Simulation summary

r2SCAN+rVV10 with HSE06 band edges predicts that the Cd (0001)–SrO-ended cubic perovskite-structured SrTiO3 (001) interface has a Schottky barrier Φ_n of 1.04 eV.

r2SCAN with hybrid band edges gives a-Hf0.8Sr0.2O1.8/4H-SiC (remark: a learned potential made the glass; this method failed a lab check: barrier for electrons) an electron tunneling barrier of 0.887 eV.

r2SCAN+rVV10 with HSE06 band edges predicts that Im-3m Fe(111) on I4/mcm TlInTe2(110) (remark: this method failed a lab check: a barrier's change between two metals on one substrate) has a Schottky barrier Φ_n of 0.25 eV and a Schottky barrier Φ_p of 0.66 eV.

r2SCAN with HSE06 band edges gives a film of TiCu2Al on 4H-SiC (0001) (remark: this method failed its lab check) a Schottky barrier Φ_n of 1.29 eV and a Schottky barrier Φ_p of 1.85 eV.

r2SCAN+rVV10 with HSE06 band edges gives Pa-3 CoS2(100) on Pnma Sb2Se3(100) (remark: this method failed a lab check: a barrier's change between two metals on one substrate) a Schottky barrier Φ_n of 0.44 eV and a Schottky barrier Φ_p of 0.90 eV.

r2SCAN with HSE06 band edges gives a film of Sc2Sb on Si (110) (remark: this method failed its lab check) a Schottky barrier Φ_n of 0.35 eV and a Schottky barrier Φ_p of 0.77 eV.

r2SCAN with HSE06 band edges gives a film of Ni3B on GaAs (110) (remark: this method failed its lab check) a Schottky barrier Φ_n of 0.74 eV and a Schottky barrier Φ_p of 0.49 eV.

r2SCAN+rVV10 with HSE06 band edges predicts that Pm-3n Cr3Si(110) on F-43m ScPtSb(110) (remark: this method failed a lab check: a barrier's change between two metals on one substrate) has a Schottky barrier Φ_n of 0.68 eV and a Schottky barrier Φ_p of 0.10 eV.

r2SCAN+rVV10 with HSE06 band edges gives P41212 Ti5Si4(100) on P-6m2 InSe(0001) (remark: this method failed a lab check: a barrier's change between two metals on one substrate) a Schottky barrier Φ_n of 0.62 eV and a Schottky barrier Φ_p of 0.48 eV.

r2SCAN+rVV10 with HSE06 band edges predicts that P6/mmm SrPd5(10-10) on I-42m Cu2ZnGeSe4(001) (remark: this method failed a lab check: a barrier's change between two metals on one substrate) has a Schottky barrier Φ_n of 0.11 eV and a Schottky barrier Φ_p of 0.68 eV.

r2SCAN with HSE06 band edges predicts that FeGe on GaN(000-1) (remark: this method failed its lab check) has a Schottky barrier Φ_n of 0.12 eV and a Schottky barrier Φ_p of 3.04 eV.

r2SCAN+rVV10 with HSE06 band edges predicts that a hexagonal WN (10-10) contact to orthorhombic ZnCl2 (010) (remark: this method failed a lab check: a barrier's change between two metals on one substrate) has a Schottky barrier Φ_n of 2.45 eV and a Schottky barrier Φ_p of 3.12 eV.